DFT results

At the r²SCAN level, an O atom (bonded to 1 In, 1 Ga and 2 Zn; 3.82 Å from the defect) at an O vacancy holding one H (charge -1; as H on metal; the missing O was bonded to 1 In, 1 Ga and 1 Zn; nearest metals Zn at 1.5 Å, Ga at 1.8 Å, In at 2.0 Å, Ga at 2.7 Å and Zn at 3.5 Å) in a-InGaZnO (In:Ga:Zn = 2:1:1) (remark: not checked against measurements; a learned potential made the glass; the structure isn't a minimum in HSE06; it may ionize in a larger cell; metals trap two of the electrons, and in HSE06 such forms are almost never as stable as charge +1; without the cell's charged background, about 0.2 eV higher per unit of positive charge; with the core hole its sign may differ) shows an O 1s BE shift (initial state only) vs. mean O BE of the defect-free film of -0.17 eV and an initial-state ΔBE(O 1s) vs. the same atom without the defect of -0.08 eV.

According to PBEsol ΔSCF on r²SCAN+rVV10 geometries, a surface Cu atom (bonded to O, and to Br of the adsorbate; 0.6 Å below the adsorbate-free surface's top heavy atom) beside reacted HBr (split into Br (on Cu) and H (on O)) on clean (111) surface of Cu2O (adsorbate coverage of 0.81 per nm²) (remark: its lab check passed, but had no case like this; another termination may be more stable; the surface is metastable, as it has a lower form; includes a rearrangement of the slab; other products may be lower; less sure for a transition metal in a compound) has a XPS chemical shift of Cu 2p3/2 from the substrate component of 0.23 eV.